Al3Cu2Ir (Cmmm), (010)-oriented surface, 18.8 Å thick film by DFT (r2SCAN) → DOS within ~0.2 eV of EF 0.300 states/eV per atom
MoNi (P4/mmm), (101)-oriented surface, 6.4 Å thick film by DFT (PBE) → DOS within ~0.2 eV of EF 1.042 states/eV per atom
LaFe2Ge2 (I4/mmm), (100) surface, 8.2 Å film by DFT (PBEsol) (remark: doubtful) → DOS within ~0.2 eV of EF 1.438 states/eV per atom
Ge2NiPt (P2_1/c), (010)-oriented surface, 5.9 Å thick film by DFT (r2SCAN) → DOS within ~0.2 eV of EF 0.361 states/eV per atom
ε-Ag3Sn, (100)-oriented surface, 4.8 Å thick film by DFT (PBE) → DOS within ~0.2 eV of EF 0.463 states/eV per atom
SiSn (I-4m2) by PBE+SOC → DOS within ~0.2 eV of EF 0.417 states/eV per atom, mean magnitude of the group velocity on the Fermi surface 12.18 10⁵ m/s
InAl6 (C2/m), (100) surface, 4.7 Å film by PBE+D2 → DOS within ~0.2 eV of EF 0.435 states/eV per atom
rock-salt ScP (Fm-3m), (001) surface, 15.8 Å film by DFT (PBEsol) → DOS within ~0.2 eV of EF 0.135 states/eV per atom
C5W6 (C2/m), (110)-oriented surface, 8.7 Å thick film by DFT (r2SCAN) → DOS within ~0.2 eV of EF 0.326 states/eV per atom
PtSn4 (Ccce), (110)-oriented surface, 8.4 Å thick film by DFT (r2SCAN) → DOS within ~0.2 eV of EF 0.440 states/eV per atom
MnGe (P213) by DFT (PBE) (remark: doubtful) → DOS within ~0.2 eV of EF 0.459 states/eV per atom, spin polarization near the Fermi level -26.56 %
fcc Au, (111)-oriented surface, 4.7 Å thick film by r2SCAN+D3(BJ) (remark: doubtful) → DOS within ~0.2 eV of EF 0.280 states/eV per atom